{"formula": "12R-Ba₄O₁₂Ru₃Zr", "xc": "r²SCAN", "elastic modulus c11 [GPa]": 220, "elastic modulus c12 [GPa]": 78.7, "elastic modulus c13 [GPa]": 83.1, "elastic modulus c33 [GPa]": 259, "elastic modulus c44 [GPa]": 21.7, "elastic modulus c14 [GPa]": 2.8}
{"formula": "Pd₄Si₃Sn", "sg": "Pm", "xc": "r²SCAN", "elastic modulus c11 [GPa]": 200, "elastic modulus c12 [GPa]": 129, "elastic modulus c13 [GPa]": 110, "elastic modulus c22 [GPa]": 166, "elastic modulus c23 [GPa]": 122, "elastic modulus c33 [GPa]": 192}
{"formula": "BaGaPdZn", "sg": "R3m", "xc": "r²SCAN", "elastic modulus c11 [GPa]": 114, "elastic modulus c12 [GPa]": 53.9, "elastic modulus c13 [GPa]": 22.3, "elastic modulus c33 [GPa]": 81.2, "elastic modulus c44 [GPa]": 9.2, "elastic modulus c14 [GPa]": -2.0}
{"formula": "Ca3Mg2Ni7", "sg": "R-3m", "xc": "r²SCAN", "elastic modulus c11 [GPa]": 145, "elastic modulus c12 [GPa]": 59.2, "elastic modulus c13 [GPa]": 54.6, "elastic modulus c33 [GPa]": 168, "elastic modulus c44 [GPa]": 30.6, "elastic modulus c14 [GPa]": 7.7}
{"formula": "NaSn₂", "sg": "C2/m", "xc": "r²SCAN", "elastic modulus c44 [GPa]": 13.2, "elastic modulus c55 [GPa]": 19.3, "elastic modulus c66 [GPa]": 11.4, "elastic modulus c15 [GPa]": -0.6, "elastic modulus c25 [GPa]": 0.3, "elastic modulus c35 [GPa]": 0.4}
{"formula": "SrIrPdGa2", "sg": "P4/nmm", "xc": "r²SCAN", "elastic modulus c11 [GPa]": 138, "elastic modulus c12 [GPa]": 74.4, "elastic modulus c13 [GPa]": 102, "elastic modulus c33 [GPa]": 141, "elastic modulus c44 [GPa]": 35.5, "elastic modulus c66 [GPa]": 7.8}
{"formula": "C₅H₇N₅O₆", "sg": "P-1", "xc": "r2SCAN+rVV10", "elastic modulus c44 [GPa]": 20.5, "elastic modulus c55 [GPa]": 25.0, "elastic modulus c66 [GPa]": 15.0, "elastic modulus c14 [GPa]": -1.7, "elastic modulus c15 [GPa]": 18.1, "elastic modulus c16 [GPa]": 6.9}
{"formula": "TlPuTe2", "sg": "R-3m", "xc": "r2SCAN+rVV10", "elastic modulus c11 [GPa]": 53.4, "elastic modulus c12 [GPa]": 19.6, "elastic modulus c13 [GPa]": 26.0, "elastic modulus c33 [GPa]": 50.3, "elastic modulus c44 [GPa]": 26.6, "elastic modulus c14 [GPa]": 12.7}
{"formula": "O₃PRb", "sg": "P2₁/c", "xc": "r²SCAN", "elastic modulus c11 [GPa]": 44.4, "elastic modulus c12 [GPa]": 22.9, "elastic modulus c13 [GPa]": 16.7, "elastic modulus c22 [GPa]": 74.6, "elastic modulus c23 [GPa]": 9.8, "elastic modulus c33 [GPa]": 41.1}
{"formula": "Co₃Fe", "sg": "Imma", "xc": "r²SCAN", "elastic modulus c11 [GPa]": 294, "elastic modulus c12 [GPa]": 154, "elastic modulus c13 [GPa]": 160, "elastic modulus c22 [GPa]": 381, "elastic modulus c23 [GPa]": 72.8, "elastic modulus c33 [GPa]": 380}
{"formula": "CrNbV", "sg": "Imma", "xc": "r²SCAN", "elastic modulus c44 [GPa]": 95.2, "elastic modulus c55 [GPa]": 74.4, "elastic modulus c66 [GPa]": 79.7}
{"formula": "Y3PtAu2In3", "sg": "P-62m", "xc": "r²SCAN", "elastic modulus c11 [GPa]": 164, "elastic modulus c12 [GPa]": 62.8, "elastic modulus c13 [GPa]": 80.7, "elastic modulus c33 [GPa]": 123, "elastic modulus c44 [GPa]": 62.5}
{"formula": "F₃Y", "sg": "Pm-3m", "xc": "r²SCAN", "elastic modulus c11 [GPa]": 208, "elastic modulus c12 [GPa]": 12.5, "elastic modulus c44 [GPa]": 9.7}
{"formula": "Cu₂GeSeTe₂", "sg": "Imm2", "xc": "r2SCAN+rVV10", "elastic modulus c44 [GPa]": 36.1, "elastic modulus c55 [GPa]": 36.1, "elastic modulus c66 [GPa]": 18.6}
{"formula": "Ag₂Al₁₃", "sg": "P-1", "xc": "r²SCAN", "elastic modulus c24 [GPa]": -1.5, "elastic modulus c25 [GPa]": -1.7, "elastic modulus c26 [GPa]": -0.1, "elastic modulus c34 [GPa]": -3.4, "elastic modulus c35 [GPa]": -1.1, "elastic modulus c36 [GPa]": 1.6}
{"formula": "La3BiAsO", "sg": "P21/m", "xc": "r2SCAN+rVV10", "elastic modulus c46 [GPa]": 1.0}